Calculations on CdSnAsP (space group P1) with GGA-PBEsol yield an enthalpy of formation of -0.06 eV per atom.
Calculations on Ir3NiSi2 (space group I-42d) with MACE-MPA-0 (machine-learned potential) yield an enthalpy of formation of -0.50 eV per atom.
Calculations on Ni6AgCo (space group P2/m, #10) with SevenNet-l3i5 (machine-learned potential) yield an enthalpy of formation of 0.17 eV per atom.
With LDA, we obtain for TiCa3N3 (space group Cmcm, #63) (remark: doubtful: it includes the strain energy of another functional's geometry) an enthalpy of formation of -1.35 eV per atom.
Calculations on MnFe (space group R-3m, #166) with BEEF-vdW (remark: not the ground state; doubtful) yield an enthalpy of formation of 0.16 eV per atom.
Calculations on Fr3Cs2AgSbP (space group R3m) with PET-MAD-S 1.6 (machine-learned potential) yield an enthalpy of formation of -0.39 eV per atom.
With HSE, we obtain for V3Re4Si (space group Pmmm) (remark: doubtful: it includes the strain energy of another functional's geometry) an enthalpy of formation of -0.51 eV per atom.
With GGA-PBEsol, we obtain for Cu5Co6Nb (space group Cmmm, #65) an enthalpy of formation of 0.13 eV per atom.